We ran r2SCAN+rVV10 on polar orthorhombic Hf0.5Zr0.5O2 (space group Pca2₁) ((001) film, +2% biaxial strain, Hf16Zr16O64 SQS cell, homogeneous polarization switching via Pbcm with O crossing the cation planes) (remark: not checked against measurements) and found that its energy barrier for polarization reversal is 153.2 meV per formula unit and its Ps = ΔP/2 along the c axis is 70.4 μC/cm2. When wurtzite-structure AlN containing 8.33 at.% zinc and 4.17 at.% vanadium relative to total cations (stress-free, single Al42Zn4V2N48 special quasirandom structure, lowest-barrier path found without constraints for polarization reversal in 48 formula units) is calculated with HSE06 on r2SCAN+rVV10 geometries (remark: not checked against measurements), the energy barrier for polarization reversal is 84.3 meV per formula unit. We ran LDA on polar orthorhombic (Pca21) HfO2 with Mg on 3.12% of the cation sites and compensating vacancies on 1.56% of the O sites ((001) film at 0% biaxial strain, one quasi-random Hf31MgO63 cell, uniform polarization reversal with the polar and spacer layers swapping roles) (remark: not checked against measurements) and found that its energy barrier for polarization reversal is 58.5 meV per formula unit, its energy of the polarization-reversed state with respect to the starting state, for a fixed dopant arrangement is 20.2 meV per formula unit and its Ps = ΔP/2 along the c axis is 53.7 μC/cm2. We ran LDA on wz-GaN with a cation-site Sc concentration of 41.7% ((0001) film, biaxial strain ε = -1%, one Ga28Sc20N48 quasirandom cell, lowest-lying unconstrained +P to −P path found, 48 f.u.) (remark: not checked against measurements) and found that its energy barrier for polarization reversal is 78.5 meV per formula unit. We ran LDA on wz-AlN with a cation-site Sc concentration of 27.1% (stress-free, single Al35Sc13N48 special quasirandom structure, lowest-barrier path found without constraints for polarization reversal in 48 formula units) (remark: not checked against measurements) and found that its energy barrier for polarization reversal is 72.3 meV per formula unit. We ran LDA on polar orthorhombic (Pca21) ZrO2 with Ce on 12.5% of the cation sites, with the dopants filling adjacent cation planes in turn, normal to the polar phase's c axis (stress-free, Zr28Ce4O64 cell, uniform polarization reversal with oxygen crossing the cation planes, through Pbcm) (remark: not checked against measurements) and found that its energy barrier for polarization reversal is 133.1 meV per formula unit, its energy of the polarization-reversed state with respect to the starting state, for a fixed dopant arrangement is -0.2 meV per formula unit and its Ps = ΔP/2 along the c axis is 72.3 μC/cm2. We ran PBEsol on polar orthorhombic (Pca21) HfO2 with In on 12.5% of the cation sites and compensating vacancies on 3.12% of the O sites (stress-free, one quasi-random Hf28In4O62 cell, uniform polarization reversal through the tetragonal structure) (remark: not checked against measurements; the tetragonal structure is no minimum here, so the path may pass by others) and found that its energy barrier for polarization reversal is 61.5 meV per formula unit, its energy of the polarization-reversed state with respect to the starting state, for a fixed dopant arrangement is 33.7 meV per formula unit and its Ps = ΔP/2 along the c axis is 43.1 μC/cm2. We ran HSE06 on r2SCAN+rVV10 geometries on vacancy-compensated Mg-doped Pca2₁ ZrO2, Mg on 3.12% of cation sites and vacancies on 1.56% of O sites (uniform switching with polar-spacer interchange, (111) film, ε_biax = -2%, one quasirandom Zr31MgO63 cell) (remark: not checked against measurements) and found that its energy barrier for polarization reversal is 33.7 meV per formula unit. We ran LDA on polar orthorhombic (Pca21) ZrO2 with Ca on 3.12% of the cation sites and compensating vacancies on 1.56% of the O sites ((111) film at +3% biaxial strain, one quasi-random Zr31CaO63 cell, uniform polarization reversal with oxygen crossing the cation planes, through Pbcm) (remark: not checked against measurements) and found that its energy barrier for polarization reversal is 153.0 meV per formula unit, its energy of the polarization-reversed state with respect to the starting state, for a fixed dopant arrangement is -4.4 meV per formula unit and its Ps = ΔP/2 along the c axis is 80.2 μC/cm2. When polar orthorhombic HfO2 (space group Pca2₁) ((111) film, in-plane biaxial strain -2%, best (lowest) unconstrained path found for reversing P in 32 f.u.) is calculated with PBEsol (remark: not checked against measurements), the energy barrier for polarization reversal is 27.0 meV per formula unit. We ran LDA on wurtzite GaN with La on 25% of the cation sites (stress-free, one quasi-random Ga36La12N48 cell, uniform polarization reversal through the layered hexagonal structure) (remark: not checked against measurements) and found that its energy barrier for polarization reversal is 364.5 meV per formula unit, its energy of the polarization-reversed state with respect to the starting state, for a fixed dopant arrangement is 14.7 meV per formula unit and its Ps = ΔP/2 along the c axis is 115.7 μC/cm2. We ran r2SCAN on wz-GaN with a cation-site Sc concentration of 33.3% ((0001)-oriented film at -1% epitaxial strain, biaxial, one Ga32Sc16N48 special quasirandom structure, uniform switching through the hexagonal layered (h-BN-type) phase) (remark: not checked against measurements) and found that its energy barrier for polarization reversal is 381.8 meV per formula unit and its energy of the polarization-reversed state with respect to the starting state, for a fixed dopant arrangement is 0.7 meV per formula unit. When polar orthorhombic (Pca21) Hf0.5Zr0.5O2 with Sc on 6.25% of the cation sites and compensating vacancies on 1.56% of the O sites ((001) film at +1% biaxial strain, one quasi-random Hf15Zr15Sc2O63 cell, uniform polarization reversal with the polar and spacer layers swapping roles) is calculated with r2SCAN (remark: not checked against measurements), the energy barrier for polarization reversal is 28.6 meV per formula unit, the energy of the polarization-reversed state with respect to the starting state, for a fixed dopant arrangement is 8.7 meV per formula unit and the Ps = ΔP/2 along the c axis is 44.5 μC/cm2. We ran HSE06 on r2SCAN+rVV10 geometries on polar Pca2₁ HfO2 with anion-site N at 6.25% and charge-compensating O vacancies at 3.12% of the O sites (zero stress, Hf32O58N4 supercell, homogeneous polarization switching via the tetragonal phase) (remark: not checked against measurements; the tetragonal structure is distorted) and found that its energy barrier for polarization reversal is 31.2 meV per formula unit. We ran HSE06 on r2SCAN+rVV10 geometries on vacancy-compensated Sc-doped Pca2₁ ZrO2, Sc on 6.25% of cation sites and vacancies on 1.56% of O sites ((001) film, biaxial strain ε = 0%, one Zr30Sc2O63 quasirandom cell, lowest-lying unconstrained +P to −P path found, 32 f.u.) (remark: not checked against measurements; the path passes a structure below both polar states) and found that its energy barrier for polarization reversal is 32.5 meV per formula unit. We ran LDA on wz-AlN with a cation-site B concentration of 8.33% ((0001)-oriented film at -3% epitaxial strain, biaxial, one Al44B4N48 special quasirandom structure, uniform switching through the hexagonal layered (h-BN-type) phase) (remark: not checked against measurements) and found that its energy barrier for polarization reversal is 592.3 meV per formula unit and its energy of the polarization-reversed state with respect to the starting state, for a fixed dopant arrangement is 0.0 meV per formula unit. When vacancy-compensated In-doped Pca2₁ Hf0.5Zr0.5O2, In on 18.8% of cation sites and vacancies on 4.69% of O sites (stress-free, single Hf13Zr13In6O61 special quasirandom structure, lowest-barrier path found without constraints for polarization reversal in 32 formula units) is calculated with r2SCAN (remark: not checked against measurements; the polar phase is strongly distorted; a more distorted form of the stress-free polar phase is lower; its saddle is one of uniform reversal), the energy barrier for polarization reversal is 35.2 meV per formula unit. We ran r2SCAN on polar orthorhombic (Pca21) Hf0.5Zr0.5O2 with Ce on 6.25% of the cation sites ((111) film at -3% biaxial strain, one quasi-random Hf15Zr15Ce2O64 cell, uniform polarization reversal through the tetragonal structure) (remark: not checked against measurements) and found that its energy barrier for polarization reversal is 34.3 meV per formula unit, its energy of the polarization-reversed state with respect to the starting state, for a fixed dopant arrangement is 12.7 meV per formula unit and its Ps = ΔP/2 along the c axis is 54.8 μC/cm2. When Ti-substituted Pca2₁ ZrO2, 6.25% of cation sites ((001) film, biaxial strain ε = +1%, one Zr30Ti2O64 quasirandom cell, lowest-lying unconstrained +P to −P path found, 32 f.u.) is calculated with PBEsol (remark: not checked against measurements; the path passes a structure below both polar states), the energy barrier for polarization reversal is 10.2 meV per formula unit. We ran PBEsol on vacancy-compensated Ba-doped Pca2₁ ZrO2, Ba on 3.12% of cation sites and vacancies on 1.56% of O sites ((111) film, biaxial strain ε = -1%, one Zr31BaO63 quasirandom cell, lowest-lying unconstrained +P to −P path found, 32 f.u.) (remark: not checked against measurements) and found that its energy barrier for polarization reversal is 31.8 meV per formula unit. We ran PBEsol on vacancy-compensated Sc-doped Pca2₁ ZrO2, Sc on 18.8% of cation sites and vacancies on 4.69% of O sites (no applied stress, one quasirandom Zr26Sc6O61 supercell, single-domain homogeneous reversal by way of the T phase (P4_2/nmc)) (remark: not checked against measurements; a more distorted form of the stress-free polar phase is lower) and found that its energy barrier for polarization reversal is 16.9 meV per formula unit, its energy of the polarization-reversed state with respect to the starting state, for a fixed dopant arrangement is 11.9 meV per formula unit and its Ps = ΔP/2 along the c axis is 39.5 μC/cm2. We ran HSE06 on r2SCAN+rVV10 geometries on wurtzite ZnO with Mg on 41.7% of the cation sites (stress-free, one quasi-random Zn28Mg20O48 cell, uniform polarization reversal through the layered hexagonal structure) (remark: not checked against measurements) and found that its energy barrier for polarization reversal is 56.6 meV per formula unit. We ran r2SCAN+rVV10 on wurtzite GaN doped with Zn on 6.25% of cation sites and charge-compensated by vacancies on 2.08% of the N sites (stress-free, single Ga45Zn3N47 special quasirandom structure, lowest-barrier path found without constraints for polarization reversal in 48 formula units) (remark: not checked against measurements) and found that its energy barrier for polarization reversal is 110.1 meV per formula unit. We ran HSE06 on r2SCAN+rVV10 geometries on Y- and Ta-codoped o-ZrO2 (Pca2₁), Y at 6.25% and Ta at 6.25% of the cation sublattice (no applied stress, one quasirandom Zr28Y2Ta2O64 supercell, single-domain homogeneous reversal by way of the T phase (P4_2/nmc)) (remark: not checked against measurements) and found that its energy barrier for polarization reversal is 36.4 meV per formula unit. When polar orthorhombic (Pca21) Hf0.5Zr0.5O2 with Ga on 3.12% of the cation sites and F on 1.56% of the anion sites (zero stress, single Zr16Hf15GaO63F SQS, homogeneous polarization switching via Pbcm, O ions crossing the cation planes) is calculated with r2SCAN+rVV10 (remark: not checked against measurements), the energy barrier for polarization reversal is 138.4 meV per formula unit, the energy of the polarization-reversed state with respect to the starting state, for a fixed dopant arrangement is -0.7 meV per formula unit and the Ps = ΔP/2 along the c axis is 68.7 μC/cm2. We ran LDA on wurtzite AlN alloyed with La at 8.33% of cation sites, with La filling contiguous (0001) planes in turn (mechanically free, Al44La4N48 cell, lowest of the unconstrained pathways found for reversing the polarization of 48 formula units) (remark: not checked against measurements) and found that its energy barrier for polarization reversal is 73.1 meV per formula unit. When polar orthorhombic (Pca21) Hf0.5Zr0.5O2 with Y on 6.25% of the cation sites and compensating vacancies on 1.56% of the O sites ((111) film at +3% biaxial strain, one quasi-random Hf15Zr15Y2O63 cell, lowest unconstrained path found for polarization reversal in 32 formula units) is calculated with r2SCAN (remark: not checked against measurements), the energy barrier for polarization reversal is 2.2 meV per formula unit. When Pca2_1 HfO2:(Gd,Sc) with 3.12% Gd and 3.12% Sc on the cation sublattice and 1.56% charge-compensating V_O on the O sublattice (stress-free, single Hf30GdScO63 special quasirandom structure, lowest-barrier path found without constraints for polarization reversal in 32 formula units) is calculated with HSE06 on r2SCAN+rVV10 geometries (remark: not checked against measurements), the energy barrier for polarization reversal is 58.4 meV per formula unit. We ran r2SCAN on Ti-substituted Pca2₁ Hf0.5Zr0.5O2, 6.25% of cation sites ((001) film, biaxial strain ε = -1%, one Hf15Zr15Ti2O64 quasirandom cell, lowest-lying unconstrained +P to −P path found, 32 f.u.) (remark: not checked against measurements; the path passes a structure below both polar states) and found that its energy barrier for polarization reversal is 34.5 meV per formula unit. When polar orthorhombic (Pca21) ZrO2 with Ta on 3.12% of the cation sites and N on 1.56% of the anion sites (no applied stress, one quasirandom Zr31TaO63N supercell, single-domain homogeneous reversal by way of the T phase (P4_2/nmc)) is calculated with r2SCAN+rVV10 (remark: not checked against measurements), the energy barrier for polarization reversal is 42.4 meV per formula unit, the energy of the polarization-reversed state with respect to the starting state, for a fixed dopant arrangement is 0.4 meV per formula unit and the Ps = ΔP/2 along the c axis is 53.5 μC/cm2. When wz-GaN with a cation-site Y concentration of 16.7% ((0001) film, biaxial strain ε = -3%, one Ga40Y8N48 quasirandom cell, lowest-lying unconstrained +P to −P path found, 48 f.u.) is calculated with r2SCAN+rVV10 (remark: not checked against measurements), the energy barrier for polarization reversal is 99.0 meV per formula unit. When ZrO2:La (Pca2₁, La on 12.5% of cation sites, 3.12% of O sites vacant for charge balance), dopants filling adjacent (010) cation planes in turn (mechanically free, Zr28La4O62 cell, lowest of the unconstrained pathways found for reversing the polarization of 32 formula units) is calculated with LDA (remark: not checked against measurements), the energy barrier for polarization reversal is 33.9 meV per formula unit.